* Ba4PdAs2 (R-3m): Boltzmann equation in r²SCAN+rVV10 (remark: without scattering by electrons; metallic, and in good metals electrons carry most of the heat; the lattice part leaves out scattering by electrons, so may be too high) max/min LTC anisotropy at 300 K (DFT-r2SCAN + BTE) 1.08, smallest principal value of the lattice thermal conductivity tensor at 300 K from the Boltzmann transport equation with r²SCAN 1.01 W/m-K, orientation-averaged phonon thermal conductivity at 300 K from r²SCAN Boltzmann transport calculations 1.06 W/m-K
* MgHgSn2As4 (I-4): Boltzmann equation in r²SCAN+rVV10 max/min LTC anisotropy at 300 K (DFT-r2SCAN + BTE) 1.23, smallest principal value of the lattice thermal conductivity tensor at 300 K from the Boltzmann transport equation with r²SCAN 2.09 W/m-K, mean relative phonon linewidth at 300 K (dispersion-corrected r2SCAN) 1.9 %, orientation-averaged phonon thermal conductivity at 300 K from r²SCAN Boltzmann transport calculations 2.41 W/m-K
* ZrWRe₂N₆ (R3): Boltzmann equation in r²SCAN (remark: without scattering by electrons; metallic, and in good metals electrons carry most of the heat; the lattice part leaves out scattering by electrons, so may be too high) max/min LTC anisotropy at 300 K (DFT-r2SCAN + BTE) 1.25, smallest principal value of the lattice thermal conductivity tensor at 300 K from the Boltzmann transport equation with r²SCAN 2.19 W/m-K, avg. lattice thermal conductivity (LTC) at 300 K with the r2SCAN meta-GGA 2.4 W/m-K
* hexagonal nickel selenide: Boltzmann equation in r²SCAN (remark: without scattering by spins) max/min LTC anisotropy at 300 K (DFT-r2SCAN + BTE) 1.03, smallest principal value of the lattice thermal conductivity tensor at 300 K from the Boltzmann transport equation with r²SCAN 5.38 W/m-K, avg. lattice thermal conductivity (LTC) at 300 K with the r2SCAN meta-GGA 5.5 W/m-K
* Gd₃ScO₆ (Cmc2₁): Boltzmann equation in r²SCAN (remark: without scattering by spins) max/min LTC anisotropy at 300 K (DFT-r2SCAN + BTE) 1.46, smallest principal value of the lattice thermal conductivity tensor at 300 K from the Boltzmann transport equation with r²SCAN 3.42 W/m-K, orientation-averaged phonon thermal conductivity at 300 K from r²SCAN Boltzmann transport calculations 3.99 W/m-K
* Sc6IrO12 (R-3): Boltzmann equation in r²SCAN (remark: without scattering by spins) max/min LTC anisotropy at 300 K (DFT-r2SCAN + BTE) 1.30, smallest principal value of the lattice thermal conductivity tensor at 300 K from the Boltzmann transport equation with r²SCAN 5.92 W/m-K, orientation-averaged phonon thermal conductivity at 300 K from r²SCAN Boltzmann transport calculations 6.52 W/m-K
* Sc₂₅Pt₄Au₂₁Sn₂₁Sb₄ (R3m): Boltzmann equation in r²SCAN+rVV10 max/min LTC anisotropy at 300 K (DFT-r2SCAN + BTE) 1.15, smallest principal value of the lattice thermal conductivity tensor at 300 K from the Boltzmann transport equation with r²SCAN 7.69 W/m-K, average phonon linewidth-to-frequency ratio at 300 K from the Boltzmann transport equation with r2SCAN 0.62 %, isotropically averaged lattice contribution to the thermal conductivity at 300 K (vdW-corrected r2SCAN) 8.1 W/m-K
* GdYH₂O₂ (P4/nmm): Boltzmann equation in r²SCAN (remark: without scattering by spins) max/min LTC anisotropy at 300 K (DFT-r2SCAN + BTE) 1.21, r2SCAN phonon thermal conductivity κph in the direction of poorest heat conduction at 300 K 12.3 W/m-K, orientation-averaged phonon thermal conductivity at 300 K from r²SCAN Boltzmann transport calculations 13.94 W/m-K
* Tb₄FeCr₃O₁₂ (P2/m): Boltzmann equation in r²SCAN+rVV10 (remark: without scattering by spins) max/min LTC anisotropy at 300 K (DFT-r2SCAN + BTE) 1.65, smallest principal value of the lattice thermal conductivity tensor at 300 K from the Boltzmann transport equation with r²SCAN 9.11 W/m-K, isotropically averaged lattice contribution to the thermal conductivity at 300 K (vdW-corrected r2SCAN) 11.7 W/m-K
* PaTa₂B₃O₁₂ (P1̄): Boltzmann equation in r²SCAN max/min LTC anisotropy at 300 K (DFT-r2SCAN + BTE) 1.22, smallest principal value of the lattice thermal conductivity tensor at 300 K from the Boltzmann transport equation with r²SCAN 12.18 W/m-K, average phonon linewidth-to-frequency ratio at 300 K from the Boltzmann transport equation with r2SCAN 0.92 %, avg. lattice thermal conductivity (LTC) at 300 K with the r2SCAN meta-GGA 13.6 W/m-K
* BeGeP₂ (Pmma): Boltzmann equation in r²SCAN (remark: without scattering by electrons) max/min LTC anisotropy at 300 K (DFT-r2SCAN + BTE) 2.48, smallest principal value of the lattice thermal conductivity tensor at 300 K from the Boltzmann transport equation with r²SCAN 25.99 W/m-K, avg. lattice thermal conductivity (LTC) at 300 K with the r2SCAN meta-GGA 50.8 W/m-K
* In6IrO12 (R-3): Boltzmann equation in r²SCAN (remark: without scattering by spins) max/min LTC anisotropy at 300 K (DFT-r2SCAN + BTE) 1.45, smallest principal value of the lattice thermal conductivity tensor at 300 K from the Boltzmann transport equation with r²SCAN 3.44 W/m-K, orientation-averaged phonon thermal conductivity at 300 K from r²SCAN Boltzmann transport calculations 3.96 W/m-K, direction-averaged κL (r2SCAN, 300 K, 50 nm grains) 2.2 W/m-K
* NiPtO₃ (R3̄): Boltzmann equation in r²SCAN (remark: without scattering by spins) max/min LTC anisotropy at 300 K (DFT-r2SCAN + BTE) 1.51, smallest principal value of the lattice thermal conductivity tensor at 300 K from the Boltzmann transport equation with r²SCAN 19.32 W/m-K, avg. lattice thermal conductivity (LTC) at 300 K with the r2SCAN meta-GGA 25.9 W/m-K
* Cs₁₅RbSn₈Br₁₂Cl₃₆ (Pmm2), temperature: 300: Boltzmann equation in r²SCAN max/min LTC anisotropy at 300 K (DFT-r2SCAN + BTE) 1.17, average phonon linewidth-to-frequency ratio at 300 K from the Boltzmann transport equation with r2SCAN 7.97 %
* Mg₂SeS (P4̄m2): Boltzmann equation in r²SCAN max/min LTC anisotropy at 300 K (DFT-r2SCAN + BTE) 1.29, smallest principal value of the lattice thermal conductivity tensor at 300 K from the Boltzmann transport equation with r²SCAN 17.15 W/m-K, r2SCAN average phonon linewidth-to-frequency ratio at 300 K 0.7 %, orientation-averaged phonon thermal conductivity at 300 K from r²SCAN Boltzmann transport calculations 20.44 W/m-K